Simulation summary

| Crystal | System | Method | Remark | Ga 2p3/2 binding energy shift relative to the substrate peak [eV] | Initial-state part of BE(Ga 2p3/2) − BE(substrate Ga 2p3/2) [eV] | Relaxation contribution to the Ga 2p3/2 chemical shift with respect to the substrate peak [eV] |
|---|---|---|---|---|---|---|
| pristine β-Ga2O3(010) | surface Ga atom (bonded to 5 O; 1.7 Å below the adsorbate-free surface's top heavy atom) beside reacted TaCl5 (split into Cl4Ta (on Ga and O) and Cl (on Ga)), coverage 0.73 × 10¹⁴ cm⁻² | r²SCAN ΔSCF on r²SCAN+rVV10 geometries | its lab check passed, but had no case like this; the surface is metastable, as it has a lower form; other products may be lower | 0.42 | 0.51 | -0.09 |